DFT results

Task: estimate the rev-vdW-DF2 result for HCl on the Si-terminated TiSi$_{2}$(111) slab (Strukturbericht C54, initial Cl adatom density 7.3 per nm²) (1.36 nm² cell) (remark: this method missed its lab check on clean surfaces; the surface itself rearranges; the layer rearranges into a lower form than its reference; the layer has a lower arrangement that the search missed; may include a further rebuilding of the surface).
Answer: binding energy to the surface (negative if bound) -0.25 eV and adsorption energy relative to that on the clean surface (positive = destabilized) -0.02 eV

Q: What does ωB97M-V//r2SCAN+rVV10 give for SiH2I2 adsorbed on fluorinated monoclinic ZrO2(-111), with 18.0 F per nm² (coverage 0.75 per nm², intact) (remark: not checked against measurements; the surface is metastable, as it has a lower form)?
A: The ΔE$_{ads}$ (negative means binding) is -0.59 eV.